DFT results

a free-standing (001) film of 4 cation layers cut from polar orthorhombic (Pca21) ZrO2, polar axis c, with 1 × (F⁻ added on the positive face and O replaced by F on the negative face) per 27 Å² cell
functional: LDA on r2SCAN+rVV10 geometries
remark: not checked against measurements
surface energy per unit area (mean of both faces, relative to the crystal and free HF and H2O at 0 K): 1.1 J/m^2
E$_{form}$ referenced to monoclinic P21/c bulk and free molecular HF and H$_{2}$O at 0 K: 494.6 meV per cation
relative energy of the parent bulk polymorph, referenced to bulk monoclinic P21/c: 40.1 meV per cation
vacuum level difference between the polar faces (positive minus negative): -1.06 eV

isolated slab with 5 metal-atom layers built from bulk P21/c Hf$_{0.5}$Zr$_{0.5}$O$_{2}$ in the ($\bar{1}$11) orientation, cations ordered in alternating Hf and Zr planes, 1 HF per surface, in-plane cell area 44 Å²
functional: r2SCAN+rVV10
remark: not checked against measurements
surface energy per unit area (mean of both faces, relative to the crystal and free HF at 0 K): 0.6 J/m^2
formation energy relative to monoclinic P21/c bulk and gas-phase HF at 0 K: 174.8 meV per cation
[E(slab + n HF) − E(bare slab) − n E(HF)]/n: -2.173 eV

unsupported (001) nanosheet comprising 3 cationic layers of orthorhombic Pca21-HfO$_{2}$, polar axis: c, cell area: 26 Å², adsorbed H$_{2}$O: 2 per face, H⁺ moved from positive to negative face: 1
functional: LDA on r2SCAN+rVV10 geometries
remark: not checked against measurements
surface energy per unit area (mean of both faces, relative to the crystal and free H2O at 0 K): -0.6 J/m^2
formation energy relative to monoclinic P21/c bulk and gas-phase H$_{2}$O at 0 K: -289.8 meV per cation
relative energy of the parent bulk polymorph, referenced to bulk monoclinic P21/c: 48.6 meV per cation
total adsorption energy E$_{ads}$ of H$_{2}$O per cell, referenced to the clean film (negative = exothermic): -10.373 eV

free-standing rutile (P42/mnm) TiO$_{2}$(101) slab with 10 cation layers, before adsorption
functional: r2SCAN+rVV10
remark: not checked against measurements
surface energy per unit area (mean of both faces): 1.5 J/m^2
abs(E$_{vac}$(top face) − E$_{vac}$(bottom face)): 0.00 eV

free-standing rutile (P42/mnm) SnO$_{2}$(110) slab with 4 cation layers, 2×1 supercell, 2 HCl adsorbed on each surface per 43 Å² cell
functional: r2SCAN on r2SCAN+rVV10 geometries
remark: not checked against measurements
surface energy per unit area (mean of both faces, relative to the crystal and free HCl at 0 K): -0.2 J/m^2
relative energy (bulk P42/mnm rutile plus free HCl at 0 K taken as zero): -74.3 meV per cation
[E(slab + n HCl) − E(bare slab) − n E(HCl)]/n: -2.046 eV

(10$\bar{1}$0)-oriented Ni$_{2}$Al$_{3}$ surface (P$\bar{3}$m1, #164), outer planes as cut: Al/AlNi/AlNi/Al at depths of 0.0/1.2/2.3/3.5 Å, axes: 4.0 × 4.0 × 4.9 Å
functional: optB88-vdW//rev-vdW-DF2
remark: not checked against measurements
surface energy per unit area (at mid-range chemical potentials): 1.6 J/m^2

unsupported slab model of β-Ga$_{2}$O$_{3}$($\bar{2}$01) built from 6 cation layers of the C2/m crystal, indexed using lattice parameters 12.2, 3.0 and 5.8 Å, 2×1 simulation cell, 6 H$_{2}$O per 45 Å² added to each of the two surfaces
functional: one-shot HSE06 on r2SCAN+rVV10 orbitals and geometries
remark: the same calculation in r2SCAN+rVV10 missed its lab check
surface energy per unit area (mean of both faces, relative to the crystal and free H2O at 0 K): -1.0 J/m^2
[E(slab + n H$_{2}$O) − E(bare slab) − n E(H$_{2}$O)]/n: -0.911 eV

unsupported (110) nanosheet of 10 cation layers taken from cubic rock-salt ZnO (Fm-3m), before adsorption
functional: r2SCAN+rVV10
remark: not checked against measurements
surface energy per unit area (mean of both faces): 2.0 J/m^2
formation energy E$_{f}$ with respect to bulk wurtzite (P63mc): 471.3 meV per cation
energy of the crystal that it was cut from relative to the bulk wurtzite (P63mc) phase: 148.0 meV per cation
abs(E$_{vac}$(top face) − E$_{vac}$(bottom face)): 0.00 eV

CuAl$_{2}$ (copper dialuminide) (I4/mcm, #140), (301)-oriented surface, outer planes as cut: Al/Al/Cu/Al at depths of 0.0/0.1/0.5/0.9 Å, axes: 6.0 × 6.0 × 4.9 Å
functional: rev-vdW-DF2
remark: not checked against measurements
surface energy per unit area (at mid-range chemical potentials): 1.4 J/m^2
surface energy per unit area (Al-poor limit): 1.4 J/m^2
surface energy per unit area (Al-rich limit): 1.4 J/m^2